Calculated properties

Calculations on Bi2O2Se (I4/mmm) with HSE06 yield a magnetization M of 0.00 μ_B/atom.
With r2SCAN+rVV10, we obtain for BaY₂ZnO₅ (Pnma, no. 62) a magnetization M of 0.00 μ_B/atom.
With HSE06, we obtain for CdZnTe₂ (I4̄2d, no. 122) a magnetization M of 0.00 μ_B/atom.
With r2SCAN, we obtain for YRh₂Si (P6₃/mmc, no. 194) a magnetization M of 0.00 μ_B/atom.